With r²SCAN, we obtain for interstitial B at the 90° Shockley partial in Si in Fd-3m (Burgers vector 1/6⟨112⟩, line along ⟨110⟩, glide plane (111), core structure: glide set, with the double-period reconstruction, one defect per 15.4 Å of line) a distance from B to its nearest atom (at the core, charge 0) of 1.96 Å, a Löwdin charge of B (at the core, charge 0) of -0.50 e, a distance of its best site from the core's centre (charge 0) of 1.0 Å and an excess Voronoi volume of its best site in the clean core (charge 0) of 1.8 %.